Calculated properties

Task: estimate the HSE result for O_i near the a-HfO₂/a-InGaZn₄O₇ interface (0.5 Å into the amorphous InGaZn4O7 from interface 1, bonded to 2 O at charge +2, bonded to 2 Hf + 1 Zn at charge -2) (remark: one site in one model; a metastable level; the defect moves or rebonds away from this site; this method missed its lab check).
Answer: (0/-1) charge transition level above the VBM of amorphous InGaZn₄O₇ 2.19 eV, CTL (0/-1) depth below the a-InGaZn₄O₇ CBM 0.28 eV, (0/-1) charge transition level above the VBM of amorphous HfO₂ 1.93 eV and CTL (0/-1) depth below the a-HfO₂ CBM 3.62 eV